Computed values

## bare monoclinic HfO2(-111), surface Hf atom (bonded to 6 O, and to C of the adsorbate; 0.7 Å below the adsorbate-free surface's top heavy atom) beside the adsorbed product of the step GaEt3 → GaEt2* + Et*, coverage 0.76 per nm²
r2SCAN on r2SCAN+rVV10 geometries results
remark: the product may have lower forms
Bader charge on Hf in the ground state: 2.59 e
Bader atomic charge q(Hf) in the core-hole final state, hole charge counted: 2.66 e